DFT results

monoclinic Hf2Zr3C5 (space group C2/m), (100) face, 9.5 Å film by HISS (remark: doubtful: it includes the strain energy of another functional's geometry) → surface energy 4.31 J/m2
tetragonal CrPd4 (space group I4/m), (110) face, 4.3 Å film by HISS (remark: not the ground state; doubtful: it includes the strain energy of another functional's geometry) → surface energy 1.52 J/m2
cubic Co3Ni (space group Pm-3m), (111) face, 4.0 Å film by r²SCAN → surface energy 2.24 J/m2
cubic VMnRuCo (space group F-43m), (110) face, 4.1 Å film by r2SCAN+rVV10 (remark: doubtful) → surface energy 2.69 J/m2